First-principles data

Task: estimate the optB88-vdW result for an arsenic dopant on a carbon site (As_{C}) (site 4 of 6) in C2SiTi (P3m1, no. 156) (on 1 of 18 sublattice sites) (remark: doubtful).
Answer: net spin moment of the cell 0.254 μB and largest spin moment on one atom 0.050 μB

Q: What does DFT-PBE give for a molybdenum dopant on a vanadium site (Mo_{V}) in H3KV (Pm-3m, no. 221) (on 1 of 8 sublattice sites)?
A: The net spin moment of the cell is 0.999 μB and the largest spin moment on one atom is 2.586 μB.

Q: What does rev-vdW-DF2 give for a phosphorus dopant on a sulfur site (P_{S}) (site 3 of 4) in HfS4Sn (P3m1, no. 156) (on 1 of 16 sublattice sites) (remark: doubtful)?
A: The net spin moment of the cell is 0.102 μB and the largest spin moment on one atom is 0.018 μB.

Q: What does vdW-DF give for an antimony dopant on a sulfur site (Sb_{S}) (site 1 of 2) in lithium hydrosulfide (Pmc21, no. 26) (on 1 of 8 sublattice sites)?
A: The net spin moment of the cell is 1 μB and the largest spin moment on one atom is 0.608 μB.

Task: estimate the PBE+rVV10L result for a neutral oxygen-site vacancy (V_{O}) (next to 2 Zr) in Ba2O6SnZr (P4/mmm, no. 123) (supercell of 30 atoms) (remark: doubtful: the moment doesn't fit the electron count, so bands are partly filled on this k-mesh).
Answer: net spin moment of the cell 0.543 μB and largest spin moment on one atom 0.037 μB

Q: What does DFT-PBEsol give for a neutral gallium-site vacancy (V_{Ga}) (site 1 of 2) in AlGa2InO6 (Cm, no. 8) (supercell of 30 atoms)?
A: The net spin moment of the cell is 3 μB and the largest spin moment on one atom is 0.490 μB.

Task: estimate the DFT-PBE result for a zinc dopant on an aluminum site (Zn_{Al}) in AlGa2O6Sc (R3, no. 146) (on 1 of 4 sublattice sites).
Answer: net spin moment of the cell 0.999 μB and largest spin moment on one atom 0.083 μB

Task: estimate the PBE+D3(BJ) result for a chlorine dopant on a sulfur site (Cl_{S}) (next to 3 W) in MoS4W (P-6m2, no. 187) (on 1 of 16 sublattice sites) (remark: doubtful).
Answer: net spin moment of the cell 0.129 μB and largest spin moment on one atom 0.029 μB

Task: estimate the DFT-PBE result for a neutral Li interstitial in LiMnO2 (P2/c) (32-atom cell) (remark: doubtful).
Answer: net spin moment of the cell 0.080 μB and largest spin moment on one atom 3.692 μB

Q: What does DFT-PBEsol give for a nitrogen dopant on an oxygen site (N_{O}) in calcite-type indium borate (x_N = 4.17%)?
A: The net spin moment of the cell is 1 μB and the largest spin moment on one atom is 0.543 μB.

Task: estimate the vdW-DF-cx result for I substituting for S (site 3 of 4) in InGa3S4 (P3m1) (1 in 16) (remark: doubtful: the moment doesn't fit the electron count, so bands are partly filled on this k-mesh).
Answer: net spin moment of the cell 0.778 μB and largest spin moment on one atom 0.116 μB

Q: What does PBE+D3(BJ) give for a bismuth dopant on a selenium site (Bi_{Se}) in S3SeSn2 (Pmc21, no. 26) (on 1 of 4 sublattice sites) (remark: doubtful)?
A: The net spin moment of the cell is 0.107 μB and the largest spin moment on one atom is 0.026 μB.

Q: What does PBE0 give for a neutral Te vacancy in ReSTe (I-4m2) (24-atom cell) (remark: doubtful)?
A: The net spin moment of the cell is 0.500 μB and the largest spin moment on one atom is 0.406 μB.

Q: What does r²SCAN+rVV10 give for a silver dopant on a copper site (Ag_{Cu}) in CFTS (Fmm2, no. 42) (on 1 of 8 sublattice sites)?
A: The net spin moment of the cell is 0.000 μB and the largest spin moment on one atom is 3.202 μB.

Task: estimate the DFT-PBEsol result for an antimony dopant on a sulfur site (Sb_{S}) in a sheet of B6C3S2Se (on 1 of 6 sublattice sites) (remark: doubtful: the moment doesn't fit the electron count, so bands are partly filled on this k-mesh).
Answer: net spin moment of the cell 0.556 μB and largest spin moment on one atom 0.086 μB

Task: estimate the DFT-r2SCAN result for a neutral boron-site vacancy (V_{B}) in calcite-type gallium borate (supercell of 40 atoms).
Answer: net spin moment of the cell 3 μB and largest spin moment on one atom 0.803 μB